According to DFT (PBEsol), Si on an Al site at the Σ5 (310)[001] symmetric tilt grain boundary of θ-phase CuAl$_{2}$ (solute coverage of one atom per 0.91 nm²) (remark: not checked against measurements) has a segregation energy from a substitutional site in bulk CuAl2 (negative if bound) (most stable site) of -0.21 eV. According to RPBE, S substituting for Cu at the coincidence interface of Al-terminated θ-CuAl2(001) with O-terminated α-quartz SiO2(0001) (one solute atom per 1.08 nm², matched at 3:5 surface cells, rotated by 15°, SiO2 strained by 3.5% and -0.4%) (remark: not checked against measurements; an idealized interface, with no sites tried inside the SiO2; the partner has distorted; the solute relaxes over 1 Å off that site) has a segregation energy from a substitutional site in bulk CuAl2 (negative if bound) (most stable site) of -2.11 eV.